Relaxed structures from a DFT study of interstitial O at the threading screw (c-type) dislocation in GaN (P63mc)

They can include metastable forms and reference structures, such as a clean host or a free molecule. Learned potentials proposed many of the starting structures, and made any amorphous part.

The defect in the dipole's cell (Ga336N336O, charge +1, net moment 1 μB), relaxed in r2SCAN:
673
Lattice="17.5781 -19.2567 2.5678 20.6375 19.2567 -2.5087 0 0 10.3674" pbc="T T T"
N 15.401 13.283 -1.366
N 16.971 10.53 -1.327
N 23.313 10.57 -1.309
N 24.902 13.328 -1.295
N 20.141 10.555 -1.241
N 18.561 13.307 -1.178
N 21.731 13.325 -1.159
N 23.307 16.091 -0.99
Ga 13.75 8.688 -0.901
Ga 26.519 8.732 -0.899
N 20.14 16.079 -0.941
Ga 15.356 11.437 -0.779
Ga 15.337 5.946 -0.652
Ga 24.9 6.013 -0.695
Ga 16.939 8.699 -0.675
Ga 23.321 8.739 -0.675
Ga 24.928 11.478 -0.737
Ga 20.128 8.723 -0.598
Ga 18.541 11.456 -0.609
Ga 21.733 11.473 -0.597
Ga 16.958 14.194 -0.553
Ga 18.529 5.966 -0.509
Ga 21.711 5.995 -0.521
Ga 20.142 14.21 -0.453
Ga 23.331 14.221 -0.509
Ga 23.281 3.282 -0.364
Ga 16.939 3.213 -0.327
Ga 20.12 3.231 -0.285
N 4.257 3.243 -0.249
Ga 18.552 16.951 -0.23
Ga 21.725 16.964 -0.221
Ga 12.195 0.459 0.021
Ga 15.375 0.465 -0.008
Ga 18.55 0.471 0.002
Ga 21.709 0.49 0.001
N 32.805 3.197 0.006
N 7.5 3.233 0.062
N 9.267 0.388 0.235
Ga 2.643 2.289 0.233
Ga 23.377 -2.251 0.404
Ga 5.834 2.287 0.355
Ga 34.469 2.261 0.385
Ga 13.821 -2.288 0.48
N 31.217 5.942 0.464
N 9.053 5.953 0.511
N 28.308 -3.221 0.563
N 29.55 3.161 0.646
Ga 31.25 2.22 0.668
N 10.618 8.707 0.714
N 29.655 8.722 0.725
N 29.82 -5.98 0.843
Ga 24.952 -5.068 0.827
N 8.951 -3.15 0.773
N 10.74 3.215 0.812
Ga 32.868 5.007 0.842
N 7.433 -5.929 0.914
Ga 12.241 -5.028 0.905
Ga 26.583 -2.605 0.886
Ga 10.634 -2.247 0.936
Ga 9.053 2.384 0.876
Ga 7.395 5.031 0.879
N 28.055 5.958 0.912
N 12.218 5.947 0.981
Ga 10.65 -7.776 1.135
Ga 26.564 -7.799 1.112
N 13.789 8.697 1.054
N 26.483 8.731 1.057
Ga 28.186 -5.08 1.249
N 31.439 -3.216 1.199
Ga 8.984 7.777 1.165
N 15.387 11.445 1.174
N 24.9 11.497 1.218
N 5.822 -3.166 1.314
N 26.414 3.232 1.3
Ga 29.696 5 1.297
N 15.364 5.922 1.304
N 24.873 5.981 1.258
N 16.957 8.691 1.279
N 23.301 8.733 1.278
N 18.551 11.466 1.344
Ga 9.065 -4.988 1.359
N 13.793 3.138 1.441
Ga 10.58 5.022 1.399
N 18.538 5.938 1.445
N 21.709 5.959 1.433
N 20.128 8.713 1.355
N 21.722 11.485 1.356
N 16.979 14.221 1.401
N 23.314 14.253 1.446
Ga 7.48 -7.773 1.491
Ga 29.749 -7.817 1.477
N 34.56 -3.191 1.536
Ga 28.113 7.8 1.531
N 20.141 14.237 1.501
Ga 29.825 -2.309 1.619
N 27.799 0.362 1.591
N 16.957 3.167 1.63
N 23.29 3.198 1.592
Ga 12.161 7.784 1.551
Ga 31.362 -5.074 1.726
N 7.169 -0.373 1.662
N 30.043 -0.375 1.723
N 20.128 3.186 1.67
Ga 13.759 10.53 1.67
Ga 26.524 10.566 1.708
N 18.558 16.992 1.725
N 21.724 17.002 1.734
Ga 5.883 -5.032 1.781
N 4.179 -0.391 1.806
Ga 28.009 2.327 1.817
Ga 26.496 5.094 1.795
Ga 15.343 7.781 1.849
Ga 24.918 7.83 1.836
Ga 7.404 -2.255 1.887
N 1.053 -0.412 1.855
N 33.02 -0.411 1.869
N 36.13 -0.421 1.924
N 15.403 0.394 1.947
N 24.875 0.415 1.894
Ga 13.745 5.026 1.875
Ga 16.951 10.528 1.905
Ga 23.332 10.569 1.922
Ga 15.374 13.257 1.868
Ga 24.934 13.318 1.934
N 12.246 0.29 1.976
N 18.566 0.419 1.957
N 21.728 0.429 1.957
Ga 18.538 7.794 1.999
Ga 21.729 7.815 1.995
Ga 20.14 10.551 1.991
Ga 12.222 2.218 2.056
Ga 16.939 5.042 2.099
Ga 23.315 5.078 2.068
Ga 18.551 13.285 2.053
Ga 21.74 13.305 2.071
Ga 4.262 -2.28 2.188
Ga 32.97 -2.312 2.18
N 29.087 0.394 2.225
N 2.632 2.353 2.189
Ga 20.128 5.058 2.156
Ga 23.333 16.057 2.238
N 15.406 -16.03 2.305
N 18.62 -16.021 2.252
N 17.008 -2.34 2.278
N 20.195 -2.328 2.265
Ga 8.809 0.342 2.309
Ga 15.368 2.286 2.318
Ga 24.892 2.334 2.251
N 34.475 2.338 2.344
N 5.813 2.382 2.304
Ga 20.143 16.04 2.289
N 13.832 -2.365 2.431
N 23.396 -2.329 2.361
Ga 18.542 2.302 2.393
Ga 21.717 2.317 2.382
N 17.004 -13.291 2.502
N 20.216 -13.284 2.514
N 18.607 -5.075 2.49
N 13.788 -13.301 2.65
N 18.608 -10.551 2.609
N 17.007 -7.818 2.632
N 20.21 -7.809 2.626
N 15.414 -5.086 2.583
N 21.805 -5.067 2.551
Ga 2.623 0.464 2.591
Ga 5.728 0.475 2.585
N 31.287 2.356 2.639
N 23.429 -13.286 2.698
N 15.4 -10.56 2.682
N 21.815 -10.547 2.693
N 26.604 -2.397 2.741
Ga 16.987 -0.456 2.699
Ga 26.399 -0.46 2.725
Ga 20.147 -0.446 2.701
Ga 23.298 -0.431 2.718
Ga 34.572 0.441 2.692
Ga 31.549 0.47 2.734
Ga 37.699 0.455 2.671
Ga 17.028 -16.973 2.803
N 13.808 -7.825 2.792
N 23.409 -7.806 2.775
N 24.994 -5.066 2.779
Ga 13.837 -0.463 2.752
N 8.967 2.27 2.832
N 7.424 5.062 2.833
N 32.853 5.069 2.797
N 12.194 -10.552 2.904
N 25.017 -10.548 2.932
N 12.23 -5.097 2.857
N 10.679 -2.425 2.896
Ga 18.6 -3.206 2.981
Ga 21.775 -3.195 3.027
Ga 4.212 3.215 2.978
Ga 15.421 -14.229 3.123
Ga 18.611 -14.221 3.061
N 10.608 -7.779 3.092
N 26.602 -7.794 3.067
Ga 15.435 -3.216 3.066
Ga 10.716 -0.539 3.108
N 9.03 7.77 3.122
Ga 21.797 -14.22 3.151
Ga 17.015 -11.475 3.238
Ga 20.2 -11.468 3.246
Ga 17.019 -5.967 3.206
Ga 20.196 -5.957 3.193
N 28.208 -5.061 3.2
Ga 32.901 3.192 3.215
Ga 15.426 -8.727 3.341
Ga 18.608 -8.717 3.262
Ga 21.789 -8.715 3.337
Ga 23.368 -5.96 3.342
N 9.012 -4.996 3.32
Ga 24.927 -3.207 3.273
Ga 7.382 3.18 3.275
N 29.636 5.003 3.254
Ga 13.825 -11.479 3.383
Ga 23.384 -11.469 3.413
N 7.435 -7.759 3.448
N 29.786 -7.8 3.433
Ga 13.848 -5.983 3.381
Ga 12.299 -3.247 3.362
N 10.625 4.972 3.361
N 12.2 7.755 3.509
N 28.068 7.785 3.487
Ga 12.235 -8.716 3.565
Ga 24.971 -8.715 3.561
N 29.9 -2.405 3.56
N 13.787 10.531 3.625
Ga 10.645 -11.483 3.671
Ga 26.554 -5.957 3.652
Ga 10.654 -5.941 3.722
N 31.408 -5.077 3.677
N 5.849 -4.982 3.74
N 26.444 5.063 3.749
Ga 8.978 5.925 3.736
Ga 31.289 5.929 3.686
N 26.489 10.561 3.663
Ga 28.207 -3.241 3.799
N 7.434 -2.172 3.846
N 27.919 2.291 3.759
Ga 29.652 3.161 3.822
N 13.79 4.986 3.832
N 15.372 7.766 3.804
N 24.887 7.815 3.789
N 15.378 13.305 3.819
Ga 9.063 -8.702 3.893
Ga 28.149 -8.719 3.897
N 21.718 7.803 3.947
Ga 10.569 8.697 3.941
N 16.963 10.539 3.857
N 20.137 10.557 3.943
N 23.311 10.569 3.876
N 24.9 13.328 3.889
Ga 9.082 -3.17 3.978
N 12.238 2.175 4.001
Ga 10.562 3.136 4.004
N 23.291 5.051 4.02
N 18.547 7.784 3.952
Ga 29.703 8.711 3.951
N 18.549 13.315 4.007
N 21.725 13.327 4.025
Ga 29.754 -5.981 4.081
Ga 7.481 -5.934 4.142
N 32.993 -2.277 4.132
N 4.263 -2.232 4.144
N 16.958 5.013 4.053
N 20.128 5.031 4.109
Ga 28.109 5.96 4.137
N 24.845 2.293 4.195
Ga 12.149 5.93 4.208
N 20.125 16.084 4.244
N 23.301 16.093 4.195
N 15.374 2.245 4.272
N 18.545 2.265 4.347
N 21.707 2.278 4.334
Ga 13.746 8.697 4.282
Ga 26.522 8.726 4.284
Ga 31.391 -3.293 4.436
Ga 15.346 11.452 4.403
Ga 24.928 11.476 4.446
Ga 5.903 -3.178 4.539
Ga 29.84 -0.69 4.475
N 2.66 0.504 4.543
N 5.858 0.538 4.517
Ga 26.47 3.283 4.536
Ga 15.336 5.949 4.532
Ga 24.905 6.005 4.49
Ga 16.936 8.704 4.508
Ga 23.322 8.737 4.509
N 34.535 0.484 4.648
N 37.697 0.494 4.625
Ga 20.128 8.723 4.586
Ga 18.537 11.461 4.574
Ga 21.731 11.474 4.587
Ga 16.942 14.207 4.631
N 13.771 -0.513 4.708
N 16.967 -0.494 4.653
N 20.143 -0.483 4.654
N 23.293 -0.476 4.67
N 26.391 -0.452 4.683
N 31.388 0.411 4.675
Ga 13.735 3.199 4.664
Ga 18.529 5.968 4.674
Ga 21.716 5.989 4.662
Ga 20.135 14.214 4.731
Ga 23.329 14.222 4.675
N 17.025 -16.916 4.76
Ga 34.542 -3.238 4.766
Ga 27.99 0.57 4.812
Ga 23.296 3.259 4.817
N 18.593 -3.23 4.936
Ga 7.512 -0.405 4.902
N 4.258 3.244 4.935
Ga 16.939 3.214 4.857
Ga 20.123 3.231 4.899
N 18.611 -14.172 5.015
N 15.388 -3.238 5.022
N 21.796 -3.221 4.984
Ga 4.271 -0.449 5.041
Ga 18.531 16.956 4.956
Ga 21.717 16.965 4.963
N 15.412 -14.179 5.079
N 21.806 -14.163 5.104
N 20.209 -5.964 5.147
Ga 1.078 -0.461 5.087
Ga 32.969 -0.519 5.118
N 10.465 -0.409 5.088
Ga 24.848 0.541 5.138
N 17.008 -11.442 5.191
N 20.21 -11.436 5.198
N 18.609 -8.704 5.215
N 17.003 -5.971 5.16
N 24.995 -3.215 5.212
Ga 36.122 -0.477 5.158
Ga 12.195 0.459 5.205
Ga 15.374 0.466 5.176
Ga 18.55 0.472 5.187
Ga 21.713 0.492 5.189
N 7.501 3.233 5.246
N 32.831 3.215 5.18
N 13.804 -11.449 5.338
N 15.403 -8.71 5.294
N 21.814 -8.703 5.291
N 13.794 -5.97 5.337
N 23.414 -5.961 5.297
N 12.165 -3.212 5.325
N 23.412 -11.445 5.367
N 9.266 0.388 5.419
Ga 2.644 2.29 5.418
Ga 15.44 -16.056 5.531
Ga 18.617 -16.047 5.48
N 12.197 -8.712 5.521
N 25.014 -8.713 5.517
Ga 16.997 -2.287 5.508
Ga 20.178 -2.278 5.494
Ga 5.835 2.287 5.539
N 10.605 -11.478 5.628
N 26.611 -5.952 5.608
Ga 23.353 -2.252 5.59
Ga 34.48 2.266 5.57
N 31.23 5.954 5.646
Ga 17.018 -13.301 5.732
Ga 20.199 -13.294 5.743
N 10.59 -5.942 5.681
Ga 18.602 -5.038 5.72
N 28.23 -3.174 5.743
Ga 13.819 -2.288 5.664
N 9.053 5.955 5.696
Ga 18.607 -10.546 5.84
N 9.02 -8.708 5.849
Ga 15.42 -5.044 5.814
Ga 21.786 -5.029 5.781
Ga 26.548 -2.239 5.825
Ga 31.28 2.276 5.838
N 29.587 3.196 5.786
Ga 13.836 -13.306 5.875
Ga 23.379 -13.301 5.925
Ga 15.423 -10.551 5.912
Ga 21.792 -10.544 5.923
N 28.194 -8.723 5.853
Ga 17.014 -7.796 5.863
Ga 20.199 -7.789 5.857
N 10.617 8.71 5.897
N 29.656 8.723 5.908
Ga 13.829 -7.799 6.022
Ga 23.384 -7.79 6.005
N 29.783 -5.951 6.035
Ga 24.966 -5.024 6.015
N 8.949 -3.151 5.957
N 10.74 3.216 5.996
Ga 32.88 5.02 6.029
Ga 12.235 -10.555 6.129
N 7.432 -5.93 6.098
Ga 12.241 -5.029 6.088
Ga 10.633 -2.247 6.12
Ga 9.053 2.384 6.06
Ga 7.395 5.032 6.063
N 28.064 5.959 6.093
Ga 24.977 -10.555 6.16
N 12.218 5.948 6.165
N 13.788 8.701 6.237
N 26.485 8.729 6.239
Ga 10.649 -7.777 6.319
Ga 26.562 -7.787 6.294
Ga 8.984 7.779 6.348
Ga 28.142 -5.01 6.425
N 31.364 -3.16 6.381
N 24.888 5.967 6.443
N 15.388 11.445 6.356
N 24.901 11.496 6.401
Ga 9.064 -4.989 6.543
N 5.819 -3.166 6.498
N 26.478 3.189 6.487
Ga 29.712 5.014 6.471
N 15.364 5.923 6.488
N 16.957 8.691 6.462
N 20.129 8.712 6.538
N 23.306 8.728 6.462
N 18.551 11.466 6.527
N 21.724 11.483 6.54
N 13.794 3.138 6.625
Ga 10.58 5.023 6.583
N 18.54 5.938 6.628
N 21.713 5.959 6.615
N 16.98 14.224 6.584
N 23.314 14.252 6.629
Ga 7.479 -7.775 6.674
Ga 29.737 -7.796 6.659
N 34.525 -3.171 6.722
Ga 12.16 7.786 6.735
Ga 28.114 7.801 6.713
N 20.142 14.237 6.684
Ga 29.723 -2.213 6.806
N 7.167 -0.373 6.846
N 16.961 3.167 6.813
N 23.307 3.202 6.772
Ga 31.329 -5.038 6.901
N 28.25 0.391 6.869
N 20.136 3.185 6.854
Ga 13.757 10.534 6.85
Ga 26.525 10.565 6.891
N 18.561 16.993 6.907
N 21.725 17.002 6.917
Ga 5.881 -5.033 6.965
N 1.036 -0.41 7.041
N 4.173 -0.391 6.99
Ga 28.134 2.334 6.967
Ga 26.518 5.074 6.972
Ga 15.343 7.782 7.032
Ga 24.924 7.822 7.018
Ga 15.377 13.255 7.047
Ga 7.401 -2.255 7.071
N 32.897 -0.385 7.074
N 36.084 -0.413 7.113
N 15.406 0.394 7.131
N 18.576 0.419 7.142
N 21.756 0.432 7.145
N 24.937 0.448 7.089
Ga 13.745 5.026 7.058
Ga 16.952 10.527 7.087
Ga 23.334 10.566 7.105
Ga 24.935 13.318 7.117
N 29.52 -0.265 7.189
N 12.248 0.29 7.16
Ga 12.224 2.218 7.24
Ga 23.32 5.079 7.248
Ga 18.538 7.794 7.182
Ga 21.73 7.815 7.178
Ga 20.14 10.55 7.174
Ga 18.552 13.285 7.235
Ga 16.94 5.042 7.282
Ga 20.132 5.058 7.339
Ga 21.741 13.304 7.254
N 18.623 -16.019 7.436
Ga 4.258 -2.28 7.372
N 20.204 -2.326 7.45
Ga 32.916 -2.3 7.368
Ga 24.915 2.349 7.428
N 2.627 2.353 7.373
Ga 23.334 16.057 7.422
N 15.413 -16.027 7.489
N 17.012 -2.339 7.462
N 23.407 -2.312 7.548
Ga 8.807 0.342 7.493
Ga 15.37 2.287 7.502
N 34.449 2.342 7.529
N 5.81 2.381 7.488
Ga 20.144 16.041 7.471
N 13.834 -2.365 7.615
Ga 18.548 2.302 7.576
Ga 21.731 2.32 7.564
N 17.008 -13.289 7.686
N 20.218 -13.281 7.698
N 18.61 -5.072 7.674
N 21.809 -5.056 7.735
N 13.795 -13.295 7.833
N 18.61 -10.548 7.793
N 17.009 -7.816 7.816
N 20.213 -7.805 7.81
N 15.415 -5.085 7.767
N 26.642 -2.262 7.837
Ga 26.573 -0.341 7.776
Ga 2.614 0.463 7.775
Ga 5.724 0.474 7.769
N 31.23 2.422 7.814
N 23.43 -13.284 7.882
N 15.403 -10.557 7.866
N 21.818 -10.541 7.877
Ga 13.839 -0.463 7.936
Ga 16.993 -0.455 7.882
Ga 20.164 -0.443 7.881
Ga 23.347 -0.418 7.894
Ga 34.507 0.446 7.881
Ga 31.375 0.541 7.861
Ga 37.674 0.455 7.855
Ga 17.032 -16.972 7.988
N 13.81 -7.823 7.975
N 23.415 -7.791 7.96
N 12.231 -5.096 8.04
N 25.012 -5.023 7.971
N 8.966 2.27 8.015
N 7.423 5.062 8.016
N 32.848 5.071 7.985
N 12.198 -10.547 8.086
N 25.018 -10.543 8.116
N 10.679 -2.424 8.079
Ga 18.614 -14.22 8.245
Ga 15.437 -3.215 8.249
Ga 18.606 -3.203 8.164
Ga 21.793 -3.185 8.212
Ga 4.209 3.213 8.162
Ga 15.425 -14.226 8.308
Ga 21.798 -14.219 8.335
N 10.609 -7.778 8.276
N 26.602 -7.783 8.251
Ga 10.717 -0.539 8.291
N 9.03 7.769 8.306
Ga 17.017 -11.472 8.421
Ga 20.203 -11.465 8.429
Ga 18.611 -8.714 8.445
Ga 17.021 -5.965 8.389
Ga 20.201 -5.952 8.376
N 28.198 -5.028 8.386
Ga 25.009 -3.132 8.393
Ga 32.877 3.194 8.414
N 29.627 5.029 8.439
Ga 15.428 -8.725 8.524
Ga 21.794 -8.706 8.519
Ga 23.384 -5.936 8.514
N 9.012 -4.995 8.503
Ga 12.3 -3.246 8.546
Ga 7.38 3.179 8.458
N 10.624 4.971 8.544
Ga 13.828 -11.474 8.567
Ga 23.385 -11.466 8.597
N 7.435 -7.759 8.632
N 29.782 -7.791 8.615
Ga 13.849 -5.981 8.565
Ga 12.237 -8.713 8.748
Ga 24.973 -8.708 8.743
N 12.201 7.752 8.693
N 28.066 7.797 8.67
Ga 26.557 -5.942 8.829
N 29.924 -2.427 8.761
N 13.797 10.519 8.807
N 26.489 10.565 8.846
Ga 10.649 -11.475 8.854
Ga 10.655 -5.94 8.905
N 31.414 -5.076 8.851
N 5.849 -4.982 8.923
Ga 28.186 -3.195 8.948
N 27.919 2.315 8.927
N 26.441 5.075 8.925
Ga 8.978 5.923 8.92
Ga 31.287 5.939 8.872
N 7.434 -2.173 9.03
N 13.79 4.985 9.015
N 15.375 7.761 8.987
N 24.887 7.82 8.971
Ga 9.064 -8.7 9.076
Ga 28.149 -8.713 9.078
Ga 29.623 3.217 9.058
N 18.549 7.78 9.135
N 21.717 7.806 9.13
Ga 10.57 8.692 9.125
Ga 29.702 8.716 9.135
Ga 29.755 -5.967 9.25
Ga 9.082 -3.169 9.162
N 12.237 2.174 9.185
Ga 10.561 3.134 9.187
N 16.958 5.011 9.236
N 23.284 5.063 9.2
Ga 7.481 -5.934 9.325
N 32.999 -2.273 9.314
N 4.263 -2.232 9.327
N 20.127 5.031 9.292
Ga 28.1 5.979 9.323
Ga 29.749 -0.642 9.41
N 24.828 2.33 9.379
Ga 12.149 5.928 9.392
N 15.374 2.244 9.455
N 18.544 2.263 9.53
N 21.706 2.28 9.518
Ga 31.408 -3.301 9.623
Ga 5.904 -3.178 9.723
O 26.312 -0.22 9.666
N 2.659 0.504 9.726
N 5.858 0.538 9.701
Ga 26.461 3.305 9.715
N 16.968 -0.495 9.836
N 20.144 -0.485 9.834
N 23.301 -0.477 9.847
N 31.349 0.417 9.808
N 34.523 0.485 9.826
N 37.693 0.494 9.806
Ga 13.735 3.197 9.848
N 17.014 -16.916 9.944
Ga 34.545 -3.235 9.948
N 13.772 -0.514 9.891
Ga 27.959 0.604 9.98
N 18.598 -3.229 10.119
Ga 7.513 -0.404 10.085
N 18.608 -14.174 10.199
N 15.39 -3.238 10.206
N 21.814 -3.218 10.17
Ga 4.27 -0.449 10.224
N 15.408 -14.182 10.263
N 21.805 -14.164 10.288
N 17.004 -5.971 10.343
N 20.211 -5.963 10.33
Ga 1.076 -0.461 10.268
Ga 32.933 -0.505 10.273
Ga 36.114 -0.474 10.336
N 10.466 -0.409 10.271
Ga 24.787 0.602 10.319
N 17.007 -11.444 10.375
N 20.209 -11.437 10.382
N 18.609 -8.704 10.398
N 25.035 -3.21 10.373
N 13.804 -11.449 10.522
N 15.403 -8.71 10.478
N 21.813 -8.704 10.473
N 13.794 -5.97 10.521
N 23.41 -5.967 10.472
N 12.166 -3.212 10.509
N 23.412 -11.446 10.551
Ga 15.426 -16.059 10.716
Ga 18.611 -16.049 10.664
N 12.198 -8.71 10.705
N 25.015 -8.715 10.7
Ga 17 -2.287 10.691
Ga 20.186 -2.278 10.676
N 10.605 -11.472 10.812
N 26.621 -5.957 10.794
Ga 17.015 -13.303 10.915
Ga 20.197 -13.296 10.927
N 10.591 -5.941 10.865
Ga 18.603 -5.038 10.903
Ga 18.606 -10.546 11.024
N 9.021 -8.704 11.033
N 28.198 -8.728 11.037
Ga 17.014 -7.796 11.046
Ga 20.199 -7.79 11.04
Ga 15.421 -5.043 10.997
Ga 21.786 -5.028 10.965
Ga 13.833 -13.306 11.061
Ga 23.378 -13.302 11.108
Ga 15.422 -10.552 11.096
Ga 21.791 -10.546 11.106
Ga 13.83 -7.798 11.206
Ga 23.381 -7.799 11.188
Ga 12.236 -10.552 11.314
Ga 24.976 -10.558 11.343
